Task: estimate the PBEsol result for Ni$_{2}$Co$_{7}$ in Immm, #71.
Answer: longest distance from Co to its first shell of neighbours 2.469 Å

Task: estimate the r2SCAN result for Ta$_{3}$Co$_{5}$ in Cmmm, #65.
Answer: longest distance from Co to its first shell of neighbours 2.755 Å

Task: estimate the r2SCAN result for MnFe$_{3}$Co$_{3}$ in Fmm2, #42 (-1.2% uniaxial strain along [010]).
Answer: longest distance from Co to its first shell of neighbours 2.497 Å and mean transverse strain 0.281 %

Task: estimate the PBEsol result for Fe$_{2}$Co$_{7}$Pt$_{3}$ in Cm, #8 (-2% biaxial strain in the (001) plane).
Answer: longest distance from Co to its first shell of neighbours 2.710 Å and strain normal to the (001) plane 1.573 %